Simulation summary

CuIn₂Pd₅ in Pbam, neutral Nᵢ, 32-site supercell, all Δμ = 0 relative to the elemental phases
functional: HSE06
remark: doubtful: it includes the strain energy of another functional's geometry
defect formation enthalpy ΔHf: 3.0 eV

O₈Si₃W in C222
functional: SOGGA11
ΔEf: -1.8 eV per atom